With MACE-MPA-0 (machine-learned potential), we obtain for orthorhombic sodium lithium zinc sulfide Na3LiZn2S4 [Imm2] a shear modulus (VRH average) of 12.92 GPa, a modulus of elasticity (Hill average) of 33.78 GPa, a ν_VRH of 0.307, a polycrystalline longitudinal elastic wave velocity v_l of 4.199 km s⁻¹, an aggregate shear-wave velocity V_S of 2.217 km s⁻¹ and an elastic-constant Debye temperature T_D of 266.8 K.
With r2SCAN, we obtain for rhombohedral PbZnSeTe [R3m] (remark: without LO-TO splitting) a highest optical phonon frequency at Γ of 183 cm^-1.
With PBEsol, we obtain for monoclinic magnesium cadmium calcium selenide Mg2CdCaSe4 [Cm] (biaxially strained by +1% in the (001) plane) a mean atomic volume of 28.8 Å^3/atom.
With PBEsol, we obtain for rhombohedral sodium bismuth selenide NaBiSe2 [R3m] a formation energy per atom of -0.51 eV/atom.
Calculations on tetragonal hafnium titanium niobium nitride Hf2Ti2NbN5 [I4mm] with PET-OMat-S (machine-learned potential) (remark: without LO-TO splitting) yield a highest optical phonon frequency at Γ of 616 cm^-1.
With PBEsol, we obtain for cubic AgPt7 intermetallic [Fm-3m] a mean atomic volume of 15.1 Å^3/atom.
Calculations on monoclinic RuCoNi2 intermetallic [Cc] with SevenNet-l3i5 (machine-learned potential) (remark: without LO-TO splitting) yield a highest optical phonon frequency at Γ of 310 cm^-1.
With r2SCAN, we obtain for trigonal Zn8S5Se3 [P3m1] (under uniaxial strain of +2% in the [1-100] direction) a calculated energy gap of 1.95 eV.